When Ta2MoN3 [P-62m] is calculated with DFT (PBE), the mean atomic volume is 11.4 Å³/atom.

We ran r2SCAN meta-GGA on a sheet of MoReS2Te2 (remark: doubtful) and found that its work function φ is 3.72 eV.